Task: estimate the HSE12 result for orthorhombic Pt-Au-Zn compound Pt2AuZn [Pmm2] (cell parameters taken from Pt2CuZn).
Answer: density of states within about 0.2 eV of the Fermi level 0.264 states/eV per atom and mean Fermi velocity 9.957 10⁵ m/s

Task: estimate the PET-OMAD-S (machine-learned potential) result for rhombohedral LaAuSi2 (lanthanum gold silicide) [R-3m] (remark: doubtful: it relaxed to a cell whose proportions differ from the given one's by over 8%).
Answer: formation energy -0.58 eV per atom

Q: What does r²SCAN+D3(BJ) give for hexagonal NdHI2 [P6_3/mmc] ([11-20]–[0001] shear strain: +2.25%) (remark: doubtful: the cell isn't fully relaxed)?
A: The calculated band gap is 1.39 eV.

Q: What does MS-PBEl give for tetragonal Ti-Au-Cu compound TiAu2Cu [P4mm] (remark: doubtful: it includes the strain energy of another functional's geometry)?
A: The formation energy is -0.27 eV per atom.

Q: What does PBEsol give for trigonal SrInAlGe2 (strontium indium aluminum germanide) [P3m1]?
A: The density of states within about 0.2 eV of the Fermi level is 0.129 states/eV per atom, the shear modulus (Hill average) is 29.81 GPa, the Young's modulus (Hill average) is 75.16 GPa, the elastic constant C11 is 104.9 GPa, the elastic constant C12 is 35.99 GPa and the elastic constant C13 is 27.81 GPa.

Task: estimate the BLYP result for hexagonal NbB2.
Answer: density of states within about 0.2 eV of the Fermi level 0.383 states/eV per atom and mean Fermi velocity 7.646 10⁵ m/s

Task: estimate the HSE06 result for monoclinic PbSnSSe [P2/m] ((010) in-plane biaxial strain of -1.6%).
Answer: volume 26.5 Å³ per atom

Q: What does HSE06 give for B2 RhAl ((111) in-plane biaxial strain of +1%)?
A: The lowest optical phonon at the zone centre (negative if imaginary) is 267.3 cm⁻¹.

Task: estimate the r²SCAN+rVV10 result for trigonal Al2S3 (aluminum sulfide) [P3m1].
Answer: volume 19.5 Å³ per atom

Q: What does SOGGA11 give for orthorhombic ScLuTe3 (scandium lutetium telluride) [Cmc2_1] (remark: doubtful: it includes the strain energy of another functional's geometry)?
A: The formation energy is -1.43 eV per atom.

Q: What does r2SCAN give for tetragonal BaAuIn2Si (barium gold indium silicide) [I4mm]?
A: The phonon-limited resistivity at 300 K is 22.1 μΩ cm.

Q: What does r2SCAN give for cubic Fe-Al compound Fe3Al [Fm-3m] ((001) in-plane biaxial strain of +1%)?
A: The lowest optical phonon at the zone centre (negative if imaginary) is 176.1 cm⁻¹.